| crystal | symmetry | system | theory | remark | result |
|---|---|---|---|---|---|
| As• site back-bonded to two Ga and one As, near the interface of Al2O3 grown on As-terminated GaAs(001) | - | 1.2 Å into the GaAs from interface 1, the upper As-terminated (001) face of GaAs against Al2O3, total charge 0, reaction: among the atoms of As• + HCl, a step that breaks Cl-H and forms As-H | RPBE | one path at one site in one model; not checked against measurements | reaction energy, ΔE -1.51 eV |
| α-quartz SiO2(10-10) covered with vicinal silanols at a density of 7.6 nm⁻² | - | band of the Si-O stretch of OH bonded to Si (mixed with the motion of the slab's own bonds; the highest in wavenumber of 3 such; one mode per cell) at the reacting site after the step O-H* + HfCl4 → O-HfCl3* + HCl, 1.3 nm² surface cell | DFT (PBEsol) | such values missed their lab check in r2SCAN+rVV10; the product may have lower forms | harmonic normal-mode frequency 968 cm⁻¹ |
| Al3Zr | I4/mmm | self-supporting film (orientation (001), thickness 3.66 nm), D0_23 structure, 25-layer slab, both surfaces Al-terminated, cut plane 2.14 Å above the next mixed Al/Zr layer | RPBE on rescaled r²SCAN geometries | this method missed its lab check on elements' work functions | electron work function 4.11 eV |
| free-standing (001) slab of tetragonal (P42/nmc) Hf0.5Zr0.5O2 with 6 cation layers | - | indices based on a 3.6 × 3.6 × 5.2 Å unit cell, alternating Hf/Zr layers, 1 extra O (peroxo) per 26 Å² on each side | one-shot HSE06 on r²SCAN+rVV10 orbitals and geometries | not checked against measurements; the bare film is only metastable; it may have no barrier to the lower form; only metastable | oxygen adsorption energy E_ads per adatom in the peroxo configuration, with respect to the clean film and O2 (exothermic if negative) 0.246 eV; ionization potential change ΔI compared with the bare slab (bulk valence band top to vacuum level, both faces averaged) -0.01 eV |